Simulation summary

| Compound | Symmetry | Method | Result |
|---|---|---|---|
| monoclinic Au₃Ca₃Pt | #12 | r2SCAN | NN Pt–Au separation 2.70 angstrom; shortest Au–Au bond length 2.83 angstrom; NN Ca–Pt separation 2.93 angstrom; NN Ca–Au separation 2.99 angstrom |
| orthorhombic Rb₂CmNb₂O₇ | #63 | r2SCAN | NN Nb–O separation 1.84 angstrom; closest curium–oxygen separation 2.37 angstrom; NN Rb–O separation 2.77 angstrom |
| Ba6As2P | P21/c | r²SCAN+rVV10 | NN Ba–P separation 3.06 angstrom; NN Ba–As separation 3.25 angstrom |
| Pu2O(AsO4)2 | C2221 | r²SCAN+U | NN As–O separation 1.66 angstrom; NN Pu–O separation 2.07 angstrom |
| orthorhombic Pd₅Rh | #65 | r2SCAN | shortest Pd–Pd bond length 2.74 angstrom; NN Rh–Pd separation 2.74 angstrom |
| hexagonal AsRh₆Sb₃Sr | #187 | r2SCAN | NN Rh–As separation 2.54 angstrom; NN Rh–Sb separation 2.61 angstrom; NN Sr–Sb separation 3.19 angstrom |
| orthorhombic Mo₅Ti | #65 | r2SCAN | shortest Mo–Mo bond length 2.71 angstrom; NN Ti–Mo separation 2.73 angstrom |
| trigonal CsGaO₈Se₂ | #147 | r2SCAN | NN Se–O separation 1.62 angstrom; NN Ga–O separation 1.97 angstrom; NN Cs–O separation 3.13 angstrom |
| orthorhombic Ga₂PdSr₂Zn | #72 | r2SCAN | NN Pd–Ga separation 2.59 angstrom; NN Zn–Ga separation 2.62 angstrom; NN Sr–Zn separation 3.23 angstrom |
| Ba2Ga3Si | Fmmm | r2SCAN | NN Ga–Si separation 2.48 angstrom; NN Ba–Ga separation 3.54 angstrom |
| tetragonal CoCuMg₆O₈ | #123 | r²SCAN+U | NN Mg–O separation 2.08 angstrom; NN Cu–O separation 2.09 angstrom; NN Co–O separation 2.11 angstrom |
| Pd9ZnAl2 | P4/mmm | r2SCAN | NN Pd–Al separation 2.71 angstrom; shortest Pd–Pd bond length 2.73 angstrom; NN Pd–Zn separation 2.74 angstrom |